Compound  Case  Theory  Remark  Proportion of the CBM wavefunction residing on Ce [%]  CBM exchange splitting ΔE$_{ex}$ (minority − majority) [eV]
Ce-doped In$_2$O$_3$ (Ia-3, 6.25% of In sites substituted, 1.9×10²¹ cm⁻³)  ordered array of neutral impurities, 6 nearest-neighbor O, pure host's r2SCAN lattice, local symmetry 2, spin-orbit coupling neglected  HSE06 on r2SCAN geometries  not checked against measurements; another form is close in energy, and other methods may prefer it; dopant states pin the Fermi level, so the carrier count is an estimate  0.7  0.007